Compound; Space group; Case; Method; Remark; Energy of formation [eV per atom]; measured
In₂GaAlP₄; Cm; -; GGA-PBE; -; -0.35; -
InGaPAs; Cm; -; r²SCAN; -; -0.42; -
NiSb; Fm-3m; -; LAK; doubtful: it includes the strain energy of another functional's geometry; 0.17; NiSb (hexagonal, P63/mmc): formation enthalpy -66 kJ/mol (298 K)
GeSiN₂O; P2₁; -; MACE-MPA-0 (machine-learned potential); -; -1.19; -
CoVAs₂; Pmn2₁; -; MACE-MPA-0 (machine-learned potential); -; -0.34; -
Ga₂AlN₂Sb; Cm; -; PET-MAD-S 1.6 (machine-learned potential); -; -0.42; -
TiPbPBr; -; atomically thin sheet; SevenNet-l3i5 (machine-learned potential); -; -0.71; -
GeSSe; P3m1; -; r²SCAN; doubtful: it includes the strain energy of another functional's geometry; -0.19; -
MgZn₂O₃; C2; -; GGA-PBE; -; -1.88; -
LuTaO4; P21; -; SCAN; -; -3.48; -
GeBi₃SbTe₇; P3m1; -; r2SCAN+rVV10; -; -0.20; -
ScTaV₄; F-43m; -; rSCAN; doubtful: it includes the strain energy of another functional's geometry; 0.14; -
ZrWSe₂Te₂; P2/m; -; PET-OMAD-S (machine-learned potential); doubtful: it includes the strain energy of another functional's geometry; -0.59; -
AgNiO₄; Amm2; -; PBE+rVV10L; doubtful: it includes the strain energy of another functional's geometry; -0.07; -
ZrTaCSi; R3m; -; GGA-PBEsol; -; -0.61; -
La2ScAlO6; R-3; -; MACE-MPA-0 (machine-learned potential); -; -3.56; -
Ga₆PSb₅; Cm; -; r²SCAN; -; -0.23; -
TaTiAl₂; I4/mmm; -; PET-OMat-S (machine-learned potential); -; -0.33; -
SnSi3Ge4; P3m1; -; PET-OMAD-S (machine-learned potential); -; 0.07; -
ZnBeSeTe; P3m1; -; GGA-PBE; -; -0.55; -
WTiS₃Te; P3m1; -; r2SCAN+rVV10; doubtful: it includes the strain energy of another functional's geometry; -0.93; -
alpha-CsReO4; I41/amd; -; GGA-PBE; -; -2.02; CsReO4 (Pnma): formation enthalpy -1076 kJ/mol (298 K)
SnGeSi₄; Imm2; -; PET-MAD-S 1.6 (machine-learned potential); -; 0.09; -
HfMoSe₄; P2/m; -; LDA; doubtful: it includes the strain energy of another functional's geometry; -0.84; -